With PET-OMat-S (machine-learned potential), we obtain for NbSi2C3 [P3m1, #156] (remark: without LO-TO splitting) an ω_max(Γ) of 825 cm^-1.

With rVV10, we obtain for tetraphosphorus triselenide [R-3m, #166] an average DOS within approximately ±0.2 eV of the Fermi level of 0.081 states/eV per atom.

Calculations on sodium indate [P63/mmc, #194] with BEEF-vdW yield a V/N of 13 Å^3/atom.

With SG4, we obtain for ordered In0.25Ga0.75As0.5Sb0.5 [Amm2, #38] a V/N of 27 Å^3/atom.